Computed values

When HgS (P3221) is measured, the band gap is 2.1 eV (red form).
Task: estimate the SCAN0 result for α-mercury sulfide.
Answer: calculated widest gap near the Fermi level 3.394 eV and calculated gap between filled and empty levels 3.394 eV

Q: What does DFT-r2SCAN give for the (010) surface of La6PS5 in C2/m (12.4 Å film)?
A: The work function is 2.05 eV.

Task: estimate the SCAN result for orthorhombic ordered Ga$_{0.25}$Al$_{0.75}$P$_{0.5}$As$_{0.5}$ in Amm2, no. 38.
Answer: hole mass (harmonic mean over directions) 0.286 m_e

Task: estimate the DFT-r2SCAN result for a neutral Fe-on-Ge antisite in La2Fe2GeSi in P4mm (24-atom cell).
Answer: spin polarisation near the Fermi level -46.00 % and largest spin moment on one atom 2.853 μB

Q: What does DFT-PBEsol give for the (0001) surface of CeHg3 in P63/mmc (7.4 Å film)?
A: The density of states within about 0.2 eV of the Fermi level is 2.840 states/eV per atom, the spin polarisation near the Fermi level is 70.10 % and the largest spin moment on one atom is 1.033 μB.

Task: estimate the DFT-PBEsol result for a thin film exposing the (001) face of Ba$_{2}$CoN$_{2}$ (about 13 Å thick (on the ordered crystal's own axes)).
Answer: net magnetic moment 0.20 μB/atom

Q: What does HSE03 give for the (11-20) facet of trigonal CrMo$_{3}$C$_{2}$N$_{2}$ in P3m1, no. 156 (4.2 Å film)?
A: The work function is 4.19 eV.

Task: estimate the SOGGA result for tin at the bismuth position ($\mathrm{Sn_{Bi}}$) in monoclinic PtPd$_{4}$Bi in C2/m, no. 12 (1 in 6) (remark: doubtful: it includes the strain energy of another functional's geometry).
Answer: substitution energy -1.18 eV

Task: estimate the DFT-PBEsol result for a nanosheet of PtPd$_{2}$Te$_{3}$Se$_{3}$ (remark: doubtful).
Answer: ionization energy 4.73 eV

Task: estimate the DFT-PBEsol result for orthorhombic In$_{8}$Ga$_{4}$Sb$_{9}$P$_{3}$ in Fmm2, no. 42.
Answer: formation energy -0.10 eV/atom

Q: What does HISS give for the (010) facet of orthorhombic AgCu$_{5}$ in Cmmm, no. 65 (16.4 Å film)?
A: The work function is 4.26 eV.

Q: What does DFT-r2SCAN give for the (100) facet of orthorhombic SrMgSn in Pnma, no. 62 (16.2 Å film)?
A: The electron affinity is 4.18 eV.

Task: estimate the DFT-r2SCAN result for vanadium at the titanium position (next to 2 Al, 12 Co and 2 Ti) in orthorhombic Ti$_{2}$TaCo$_{8}$Al in Pmm2, no. 25 (1 in 4) (remark: doubtful).
Answer: density of states within about 0.4 eV of the Fermi level 0.987 states/eV per atom, spin polarisation near the Fermi level -21.10 %, net spin moment of the cell 22.15 μB and largest spin moment on one atom 1.612 μB

Task: estimate the PET-OMat-S (machine-learned potential) result for iridium at the platinum position ($\mathrm{Ir_{Pt}}$) (next to 12 Pt) in cubic Pt$_{7}$Sn in Fm-3m, no. 225 (1 in 28).
Answer: substitution energy 0.28 eV

Task: estimate the HISS result for the (11-20) facet of rhombohedral ordered Cd$_{0.75}$Zn$_{0.25}$S in R3m, no. 160 (6.0 Å film).
Answer: calculated band gap 3.30 eV

Task: estimate the LDA+U result for a thin film exposing the (10-10) face of WTi$_{2}$O$_{6}$ (about 13 Å thick (on the ordered crystal's own axes), with Mo for the outermost Ti).
Answer: calculated band gap 0.00 eV